DFT results

Crystal; System; Functional; Isotropic part of the ¹⁷O hyperfine tensor [MHz]; ¹⁷O dipolar hyperfine coupling T (A∥ = a_iso + 2T) [MHz]; Nuclear quadrupole coupling constant of ¹⁷O [MHz]; Electric field gradient asymmetry parameter; Atomic spin population (Voronoi partitioning) [electrons]; Site-projected net spin of s character (PAW sphere) [electrons]
low quartz (SiO2); Hf(Si)–O(i) center, charge +2, spin 1, about C1 symmetry, nucleus: O with 1 O at 1.22 Å, part of the defect and with the most spin; HSE06; -39.4; 56.1; -8.03; 0.40; 1.175; 0.016